crystal & system & theory & remark & ¹⁷O quadrupolar coupling constant C_Q [MHz] & η (EFG) \\
\hline
amorphous In-Ga-Zn oxide (In:Ga:Zn = 1:2:1) & O atom (bonded to 1 In and 2 Ga; 1.79 Å from the defect) at interstitial H (charge +1; as a hydroxyl; nearest metals Zn at 2.4 Å, Ga at 2.4 Å, In at 2.6 Å, In at 2.6 Å and In at 2.7 Å) & r2SCAN & such values missed their lab check; a learned potential made the glass & 5.02 & 0.57 \\